Simulation summary

Task: estimate the TM result for an Y_Sr center (9-fold site) in Sr₅Ag₂Zn (space group Fmmm, no. 69) (on 1 of 20 sublattice sites) (remark: doubtful: it includes the strain energy of another functional's geometry).
Answer: energy of substitution 0.42 eV

Q: What does r²SCAN give for a Mo_Ir center in Cu3Au-type NbIr₃ (on 1 of 24 sublattice sites)?
A: The energy of substitution is 1.07 eV.

Task: estimate the AM05 result for a Nb_Mo center in W₇Mo (space group R3̄m, no. 166) (on 1 of 4 sublattice sites) (remark: doubtful: it includes the strain energy of another functional's geometry).
Answer: energy of substitution -0.40 eV

Q: What does HSE06 give for a S_Se center (site 1 of 2) in La₆SnP₂Se₃ (space group P1̄, no. 2) (on 1 of 9 sublattice sites) (remark: doubtful: it includes the strain energy of another functional's geometry)?
A: The energy of substitution is -0.19 eV.

Task: estimate the r2SCAN+rVV10 result for a Mo_Ga center in WZ gallium arsenide (on 1 of 18 sublattice sites) (remark: doubtful: it includes the strain energy of another functional's geometry).
Answer: energy of substitution 2.92 eV

Q: What does HSE06+D3(BJ) give for P substituting for Se (3-fold site) in Bi10Se3 (space group R-3m) (1 in 12)?
A: The energy of substitution is 1.00 eV.

Q: What does PET-OMat-S (machine-learned potential) give for Li substituting for Si in Mn5Si3-type Zr5Si3 (space group P63/mcm) (1 in 12)?
A: The energy of substitution is 3.36 eV.

Q: What does r²SCAN give for a Zn_Mg center in Ca₃MgO₄ (space group Pmmm, no. 47) (on 1 of 4 sublattice sites)?
A: The energy of substitution is 2.61 eV.

Task: estimate the r2SCAN+rVV10 result for a Zn_Ta center in D022 tantalum trialuminide (on 1 of 9 sublattice sites).
Answer: energy of substitution 2.49 eV

Q: What does PET-OMat-S (machine-learned potential) give for a Cu_Pd center in Cs₂PbPdCl₆ (space group Fm3̄m, no. 225) (on 1 of 4 sublattice sites)?
A: The energy of substitution is -0.43 eV.

Task: estimate the rev-vdW-DF2 result for a Re_Cu center in CuSiO₃ (copper metasilicate) (space group P2₁/m, no. 11) (on 1 of 6 sublattice sites) (remark: not the ground state).
Answer: energy of substitution 1.97 eV

Q: What does PET-MAD-S 1.6 (machine-learned potential) give for a Cl_B center in AlB2-type molybdenum diboride (on 1 of 16 sublattice sites)?
A: The energy of substitution is 3.88 eV.

Q: What does SG4 give for Si substituting for Ga (site 1 of 5) in InGa5PSb5 (space group P3m1) (1 in 20) (remark: doubtful: it includes the strain energy of another functional's geometry)?
A: The energy of substitution is 0.99 eV.

Q: What does r2SCAN+rVV10 give for a Zn_Ge center in YbFe₂Ge₂ (space group I4/mmm, no. 139) (on 1 of 10 sublattice sites)?
A: The energy of substitution is 1.06 eV.

Q: What does r2SCAN+rVV10 give for a Re_Mn center in MnFeSi₂ (space group Fm3̄m, no. 225) (on 1 of 8 sublattice sites)?
A: The energy of substitution is 0.77 eV.

Task: estimate the r2SCAN+rVV10 result for a Mg_Zn center in ZnIn₇ (space group Fm3̄m, no. 225) (on 1 of 4 sublattice sites).
Answer: energy of substitution -0.73 eV